With r2SCAN+rVV10, we obtain for (H3O)Al(H5O2)F5·2H2O (space group Pc, No. 7) a field gradient Vzz (Al) of 1.17 ×10²¹ V/m², a field gradient's asymmetry (Al) of 0.14, a quadrupole coupling size (Al) of 4.15 MHz and a highest NQR line (Al) of 1.24 MHz.
Calculations on Al2S5SeZn3 (space group R3, No. 146) with r2SCAN meta-GGA yield a hole mass (in the ab plane) of 3.5 m_e and a hole mass (along c) of 0.61 m_e.
Calculations on SrRu4Bi12 (space group Im-3) with r2SCAN+rVV10 yield an absorption of a small sphere in water (400 to 700 nm) of 9.7 μm²/μm³ and an absorption of a small sphere in water (700 to 1350 nm) of 2.6 μm²/μm³.
With r2SCAN meta-GGA, we obtain for Y2CuAu3Al4 (space group P-4m2) an absorption of a small sphere in water (400 to 700 nm) of 25 μm²/μm³ and an absorption of a small sphere in water (700 to 1350 nm) of 5.5 μm²/μm³.
Calculations on Li3O19Ta7 (space group P6_3/m, No. 176) with r2SCAN meta-GGA yield a r2SCAN gap without the coupling of 3.41 eV.
With r2SCAN meta-GGA, we obtain for GaInRhS4 (space group Imma, No. 74) an electrons per atom (filled shells, In 5s) of 0.9, a band centre from the Fermi level (filled shells, In 5s) of -7.37 eV, an electrons per atom (filled shells, In 5p) of 1.5, an electrons per atom (filled shells, Ga 4s) of 1.1, a band centre from the Fermi level (filled shells, Ga 4s) of -7.59 eV and an electrons per atom (filled shells, Ga 4p) of 1.6.
With r2SCAN meta-GGA, we obtain for ordered Hf0.75Ti0.25As (space group P3m1, No. 156) (remark: metallic, and in good metals electrons carry most of the heat) a bulk over shear modulus of 1.76, a longitudinal sound speed of 4.91 km/s, a transverse sound speed of 2.79 km/s, a mean sound speed of 3.10 km/s, a Debye temperature of 345 K and a minimum lattice thermal conductivity of 0.81 W/(m K).
With r2SCAN meta-GGA, we obtain for IrPtZr2 (space group Amm2, No. 38) an interband ε2 (3 eV) of 17 and an interband ε2 (5 eV) of 12.
With r2SCAN+rVV10, we obtain for KLi2AcBi2 (space group P-3m1) a volume of 31.3 Å³/atom.
Calculations on ErPtSi (space group Pnma, No. 62) with r2SCAN meta-GGA yield a mean interband ε2 from 800 to 2500 nm of 21.
Calculations on Hf2Ru3Zr (space group P-3m1, No. 164) with r2SCAN meta-GGA yield a unscreened plasma energy of free electrons of 4.12 eV, a least unscreened plasma energy over polarisations of 3.99 eV, a lowest plasmon of 12.68 eV, a sunlight absorbed by an opaque piece of 47 %, a daylight through a 10 nm film of 22 % and a width of hyperbolic range of 0.00 eV.
Calculations on CsDyMgCl6 (space group P312) with r2SCAN+rVV10 shifted to the HSE06 gap (remark: 4f levels left out) yield an onset of direct absorption at 1 per μm of 6.79 eV, a computed onset above band gap of 0.03 eV, an onset of direct absorption at 10 per μm of 6.91 eV, a direct absorption at 589 nm of 0.00 per μm and an efficiency of an ideal solar cell 0.5 μm thick by direct absorption of 0.0 %.
With r2SCAN meta-GGA, we obtain for EuPt2InSi (space group P4/nmm) a states at Fermi level with spin-orbit coupling of 0.88 per eV per atom.
Calculations on C14H10N2O (space group P-1) with r2SCAN+rVV10 yield a volume of 9.5 Å³/atom.
With r2SCAN+rVV10, we obtain for K2SrCdSb2 (space group Pmc21) a nearest neighbours (Cd–Sb) of 2.94 Å, a nearest neighbours (Sr–Sb) of 3.34 Å and a nearest neighbours (K–Sb) of 3.36 Å.
Calculations on C8H22N8NiO10 (space group P-1, No. 2) with HSE06 hybrid DFT yield a computed band gap of 6.07 eV.
Calculations on CuNSc3 (space group Imma, No. 74) with r2SCAN meta-GGA yield a nearest neighbours (Sc–N) of 2.21 Å and a nearest neighbours (Sc–Cu) of 2.58 Å.
With r2SCAN meta-GGA, we obtain for Ag4Zn (space group I4/mmm, No. 139) a reflectance (450 nm) of 86 %, a reflectance (550 nm) of 93 %, a reflectance (633 nm) of 93 % and a reflectance (650 nm) of 93 %.
Calculations on As2BTi6 (space group P-62m, No. 189) with r2SCAN meta-GGA yield an interband ε2 (0.5 eV) of 42, an interband ε2 (0.75 eV) of 43, an interband ε2 (1 eV) of 43, an interband ε2 (1.25 eV) of 36, an interband ε2 (1.5 eV) of 30 and an interband ε2 (2 eV) of 23.
With r2SCAN meta-GGA, we obtain for the Mössbauer signal from 193Ir nuclei in IrSnZr (space group P-62c, No. 190) a mean isomer shift against Ir metal of 0.47 mm/s.
With r2SCAN meta-GGA, we obtain for Pt3Rh4Sn (space group C2/m, No. 12) an interband ε2 (0.5 eV) of 199, an interband ε2 (0.75 eV) of 111, an interband ε2 (1 eV) of 74, an interband ε2 (1.25 eV) of 52, an interband ε2 (1.5 eV) of 38 and an interband ε2 (2 eV) of 23.
Calculations on Rb2Au(HF2)F4 (space group I4/mmm) with r2SCAN shifted to the HSE06 gap yield a refractive index at 589 nm (across c) of 1.62 and a refractive index at 589 nm (along c) of 1.49.
Calculations on Co10Ge3O16 (space group R-3m) with r2SCAN+U shifted to the HSE06 gap yield a refractive index at 589 nm (across c) of 2.09 and a refractive index at 589 nm (along c) of 2.08.
With r2SCAN meta-GGA, we obtain for BiInNi2Ti2 (space group I-42d, No. 122) a field gradient Vzz (Bi) of 6.04 ×10²¹ V/m², a field gradient's asymmetry (Bi) of 0.00, a quadrupole coupling size (Bi) of 61.6 MHz and a highest NQR line (Bi) of 10.3 MHz.